Simulation summary

CrCoPt$_{6}$ [P4mm], (001) biaxial strain, ε = +2%; BEEF-vdW; calculated bandgap 0.00 eV
MnPt7 [I4/mmm]; LDA (VWN); calculated bandgap 0.00 eV
SiC [P3m1], +2.25% [11$\bar{2}$0]/[0001] shear strain; SCAN0; calculated bandgap 3.47 eV; vs expt.: unstrained SiC (4H, P63mc): band gap = 3.2 eV (indirect)
LuRu$_{2}$BP [Cmcm]; hybrid DFT (HSE06); calculated bandgap 0.00 eV